Simulation summary

## uncovered (111) face of copper, O atom (bonded to C and Ge, and to Cu of the surface; O-C 1.42 Å, O-Ge 2.03 Å, O-surface Cu 1.99 Å; one of 2 alike) of intact adsorbed Ge(OMe)4, surface coverage 1.14 nm⁻²
RPBE ΔSCF on r²SCAN+rVV10 geometries results
remark: its lab check passed, but had no case like this; at best metastable, as a reacted form is lower
binding energy of the O 1s photoemission line (zero at the Fermi level, calibrated using one measured line): 530.38 eV